Simulation summary

BaS$_2$Sn in P2$_1$/c, monoclinic was studied in r2SCAN+rVV10, where its heavier-carrier mean m* equals 0.66 m_e.
Measurements on Mg3N2 (anti-bixbyite, Ia-3) find a band gap of 2.8 eV. Within DFT (r2SCAN), anti-La2O3-type magnesium nitride is found to have a calculated minimum vertical gap between the valence and conduction bands of 2.28 eV.
InSe$_2$Zr in P$\bar{3}$m1, trigonal was studied in DFT (r2SCAN), where its solar absorptance of a flat surface equals 59 %, its Q$_{LSP}$ (−ε′/ε″) at 633 nm equals 0.00, its 633 nm reflectivity equals 32 %, its daylight transmittance at a film thickness of 10 nm equals 40 %, its reflectance difference between polarizations at 633 nm equals 1 points and its ratio of the second-largest to the largest principal plasma energy equals 1.
Within DFT (PBEsol), LuRh$_2$Y in Fm$\bar{3}$m, cubic is found to have a magnetic moment of 0.0 Bohr magnetons per atom.
Within crystal optics for second-harmonic generation (r2SCAN+rVV10's bands, shifted to HSE06's gap), Br$_2$O$_6$Zn in P3, trigonal (wavelength: 532) is found to have a spatial walk-off in the optimum phase-matching direction for SHG of 532 nm light of 10.2 degrees, a refractive-index anisotropy at 532 nm of 0.249 and a shortest wavelength generated by phase-matched frequency doubling of 235 nm.
Within DFT (r2SCAN), Ba8CaTe3O18 in P-3 is found to have a volume of 16 Å3/atom.
Within derived from perturbation theory for the dielectric response (r2SCAN), Ta3O7F in Cmm2 is found to have a largest principal refractive index of 2.48 and a largest principal Born effective charge of Ta of 9.71 e.
Experiment gives SnS (Pnma) a density of 5.08 g/cm³ (288 to 298 K). Within vdW-DF3-opt2, β-SnS in Cmcm is found to have a calculated density of 5.23 g/cm³ and an energy above the lowest-energy combination of other phases of 12 meV/atom.
Within DFT (r2SCAN), OsV$_2$ in P$\bar{3}$m1, trigonal is found to have an enthalpy of formation of -0.4 eV/atom.
Within r2SCAN+rVV10, Ba$_2$CeO$_6$Pb in R$\bar{3}$, rhombohedral is found to have a calculated density of 7.33 g/cm³, an energy above the lowest-energy combination of other phases of -11 meV/atom and a crystal binding energy relative to isolated atoms of 5.66 eV/atom.
BiCa$_2$O$_6$V in Cmc2$_1$, orthorhombic was studied in DFT (r2SCAN), where its magnetic moment equals 0.0 Bohr magnetons per atom.
Within DFT (r2SCAN), SiAsH in Pnma is found to have a conduction-band effective mass of 0.38 m_e.
Within r2SCAN+rVV10, MoTaTe$_4$ in Pm, monoclinic is found to have a volume of 26 Å3/atom.
Within DFT (r2SCAN), CeIr in Cmcm, orthorhombic is found to have a volume of 22 Å3/atom.
Within DFT (r2SCAN), PdAg2S in Cmcm is found to have a calculated density of 8.46 g/cm³, an energy above the lowest-energy combination of other phases of 38 meV/atom, a crystal binding energy relative to isolated atoms of 3.39 eV/atom and a DOS at E$_F$ of 0.10 per eV per atom.
Within DFT (r2SCAN), BaGe2 in P6/mmm is found to have a solar absorptance of a flat surface of 47 %, a Q$_{LSP}$ (−ε′/ε″) at 800 nm of 0.46, a 800 nm reflectivity of 53 % and a daylight transmittance at a film thickness of 10 nm of 35 %.
Within HSE06+D3, HSi$_2$ in R$\bar{3}$m, rhombohedral is found to have a calculated minimum vertical gap between the valence and conduction bands of 2.66 eV, a calculated density of 1.91 g/cm³ and an energy above the lowest-energy combination of other phases of 60 meV/atom.
Within DFT (r2SCAN), CsSbAsF7 in P1 is found to have an enthalpy of formation of -2.6 eV/atom.
Within r2SCAN+rVV10, ordered TlI$_{1.5}$Br$_{0.5}$ in I4mm, tetragonal (remark: without LO-TO splitting) is found to have a top zone-centre optical mode of 169 cm-1.
As$_3$Rb$_2$ in Fmmm, orthorhombic was studied in DFT (r2SCAN), where its calculated density equals 3.67 g/cm³, its energy above the lowest-energy combination of other phases equals -28 meV/atom and its crystal binding energy relative to isolated atoms equals 2.57 eV/atom.
Within PBEsol with the coupling to phonons, H$_3$Na$_2$Pt in P4$_2$/mmc, tetragonal is found to have a Sommerfeld coefficient of 1.69 mJ/(mol K²).
Within DFT (r2SCAN), Re2BeAlSi2 in P4mm is found to have a maximum atomic magnetic moment μ$_{max}$ of 0.23 Bohr magnetons, a magnetization of 0.12 T, a magnitude of the spin polarization at the Fermi level of 75 % and a FM stabilisation energy against the most favourable competing order of 10.5 meV per magnetic atom.
CuI$_6$LiTe in R3, rhombohedral was studied in r2SCAN+rVV10, where its enthalpy of formation equals -0.4 eV/atom.
Within DFT (r2SCAN), MoPdPt in Imm2, orthorhombic is found to have a calculated density of 14.71 g/cm³, an energy above the lowest-energy combination of other phases of -2 meV/atom, a crystal binding energy relative to isolated atoms of 5.38 eV/atom and a DOS at E$_F$ of 0.65 per eV per atom.